Computed values

CNH on the (0001) surface of ruthenium
functional: rev-vdW-DF2
nearest-neighbour C_ads–Ru_surf distance: 2.02 angstrom
nearest-neighbour N_ads–Ru_surf distance: 2.20 angstrom
C–N bond length in the adsorbate: 1.31 angstrom
N–H bond length in the adsorbate: 1.03 angstrom